Simulation summary

1. gaseous ZrF4(AsH3), name: (arsine)tetrafluorozirconium: ωB97X-D3(BJ) shortest Zr–F bond length (central atom to ligand) 1.907 angstrom, longest Zr–F distance from the central atom to a ligand 1.917 angstrom, Zr–As separation 2.972 angstrom, smallest As–Zr–F valence angle 78 °, largest ∠As–Zr–F 180 °, smallest angle subtended at zirconium by two bonded fluorine atoms 102 °